Computed values

Q: What does MACE-MPA-0 (machine-learned potential) give for TaMnNi5Rh (Pmmm)?
A: The transverse elastic wave velocity in the polycrystal is 3.094 km s⁻¹ and the θ_D^el is 443.5 K.

Q: What does EAM (force field) give for AgCuCo₆ (Pmm2, #25)?
A: The transverse elastic wave velocity in the polycrystal is 2.353 km s⁻¹ and the θ_D^el is 343.6 K.

Task: estimate the MACE-MPA-0 (machine-learned potential) result for IrRh2Co3Ni2 (C2/m).
Answer: transverse elastic wave velocity in the polycrystal 3.268 km s⁻¹ and θ_D^el 467.4 K

Q: What does MACE-MPA-0 (machine-learned potential) give for Pd₁₈W₂MgLi₃ (I4mm, #107)?
A: The transverse elastic wave velocity in the polycrystal is 2.344 km s⁻¹ and the θ_D^el is 314.8 K.

Q: What does PET-OMat-S (machine-learned potential) give for CoFe₃N₄ (P4̄3m, #215)?
A: The transverse elastic wave velocity in the polycrystal is 3.002 km s⁻¹ and the θ_D^el is 478.3 K.

Task: estimate the PET-MAD-S 1.6 (machine-learned potential) result for Cd₂ZnLi₃Rb₃S₆ (F222, #22).
Answer: transverse elastic wave velocity in the polycrystal 2.075 km s⁻¹ and θ_D^el 239.8 K

Q: What does PET-OMat-S+D3(BJ) (machine-learned potential) give for Mg2Cd2HgSeTe4 (C2)?
A: The transverse elastic wave velocity in the polycrystal is 1.522 km s⁻¹ and the θ_D^el is 159.7 K.

Q: What does MACE-MPA-0 (machine-learned potential) give for La3YLu4O12 (Pm)?
A: The transverse elastic wave velocity in the polycrystal is 2.910 km s⁻¹ and the θ_D^el is 397.8 K.

Q: What does MACE-MPA-0 (machine-learned potential) give for Ni₂Cu₆Ru (Immm, #71)?
A: The transverse elastic wave velocity in the polycrystal is 2.545 km s⁻¹ and the θ_D^el is 370.9 K.

Task: estimate the DFT-PBEsol result for ZrSc₂O (Cmmm, #65).
Answer: transverse elastic wave velocity in the polycrystal 3.255 km s⁻¹ and θ_D^el 420.2 K

Q: What does PET-OMAD-S+D3(BJ) (machine-learned potential) give for In₂Zn₅Te₄Se₄ (C2, #5)?
A: The transverse elastic wave velocity in the polycrystal is 1.913 km s⁻¹ and the θ_D^el is 214.5 K.

Task: estimate the PET-OMat-S (machine-learned potential) result for Pt₄PdMn (C2/m, #12) (remark: not the ground state).
Answer: transverse elastic wave velocity in the polycrystal 1.802 km s⁻¹ and θ_D^el 242.8 K

Task: estimate the DFT-PBEsol result for AlGaSc₂As₄ (Amm2, #38).
Answer: transverse elastic wave velocity in the polycrystal 1.292 km s⁻¹ and θ_D^el 149.1 K

Q: What does PET-OMat-S (machine-learned potential) give for CoVMn₂Mo₂ (C2/m, #12)?
A: The transverse elastic wave velocity in the polycrystal is 3.188 km s⁻¹ and the θ_D^el is 456.1 K.

Q: What does DFT (r2SCAN) give for K2Rb2CdP2 (R3m)?
A: The transverse elastic wave velocity in the polycrystal is 1.696 km s⁻¹ and the θ_D^el is 167.2 K.

Q: What does DFT-PBEsol give for ScVO₄ (scandium vanadate) (P2/c, #13)?
A: The transverse elastic wave velocity in the polycrystal is 3.577 km s⁻¹ and the θ_D^el is 554.5 K.

Task: estimate the DFT (r2SCAN) result for Al₄Se₃STe₂ (Cm, #8).
Answer: transverse elastic wave velocity in the polycrystal 2.326 km s⁻¹ and θ_D^el 251.8 K

Q: What does SevenNet-0 (machine-learned potential) give for Sn₂Ni₄Sr₄Si₅Ge (Cm, #8)?
A: The transverse elastic wave velocity in the polycrystal is 1.878 km s⁻¹ and the θ_D^el is 231.5 K.

Q: What does MACE-MPA-0 (machine-learned potential) give for Mn5FeC2 (Pmn21)?
A: The transverse elastic wave velocity in the polycrystal is 3.702 km s⁻¹ and the θ_D^el is 588.7 K.

Task: estimate the PET-MAD-S 1.6 (machine-learned potential) result for V3SiGe5 (C2).
Answer: transverse elastic wave velocity in the polycrystal 4.014 km s⁻¹ and θ_D^el 546.9 K

Q: What does DFT-PBEsol give for Ga₅Sb₂AsSe₃ (Pmm2, #25)?
A: The transverse elastic wave velocity in the polycrystal is 1.992 km s⁻¹ and the θ_D^el is 221.2 K.

Q: What does SevenNet-l3i5 (machine-learned potential) give for Al₃ScTe₆ (R3, #146)?
A: The transverse elastic wave velocity in the polycrystal is 1.712 km s⁻¹ and the θ_D^el is 187.5 K.

Task: estimate the PET-OMAD-S (machine-learned potential) result for BiAg₆PSe₈ (F4̄3m, #216).
Answer: transverse elastic wave velocity in the polycrystal 1.323 km s⁻¹ and θ_D^el 150.9 K

Q: What does MACE-MPA-0 (machine-learned potential) give for Rh₅Si₂Ge (Pbam, #55)?
A: The transverse elastic wave velocity in the polycrystal is 2.904 km s⁻¹ and the θ_D^el is 403.7 K.

Task: estimate the MACE-MPA-0 (machine-learned potential) result for Cd₃S₂O (Cc, #9).
Answer: transverse elastic wave velocity in the polycrystal 1.867 km s⁻¹ and θ_D^el 221.7 K

Task: estimate the PET-OMAD-S (machine-learned potential) result for Na₂KH₃Cl₆ (C2/m, #12).
Answer: transverse elastic wave velocity in the polycrystal 1.473 km s⁻¹ and θ_D^el 168.9 K

Task: estimate the PET-OMat-S (machine-learned potential) result for Li10ZnAgCu2 (C2).
Answer: transverse elastic wave velocity in the polycrystal 1.808 km s⁻¹ and θ_D^el 242.6 K

Q: What does DFT-PBEsol give for Mo₂WNb (Immm, #71)?
A: The transverse elastic wave velocity in the polycrystal is 3.097 km s⁻¹ and the θ_D^el is 409.9 K.

Task: estimate the MACE-MPA-0 (machine-learned potential) result for BiPd₆Mg₄Sb (C2/m, #12).
Answer: transverse elastic wave velocity in the polycrystal 1.781 km s⁻¹ and θ_D^el 230.8 K

Q: What does SG4 give for MoW3 (Fm-3m)?
A: The transverse elastic wave velocity in the polycrystal is 2.974 km s⁻¹ and the θ_D^el is 394.9 K.

Q: What does MACE-MPA-0 (machine-learned potential) give for NbTaIn₂O₈ (P2, #3)?
A: The transverse elastic wave velocity in the polycrystal is 3.014 km s⁻¹ and the θ_D^el is 432.4 K.

Q: What does rigid-ion Morse (force field) give for ZnMgGeO₄ (Imma, #74)?
A: The transverse elastic wave velocity in the polycrystal is 4.089 km s⁻¹ and the θ_D^el is 625.8 K.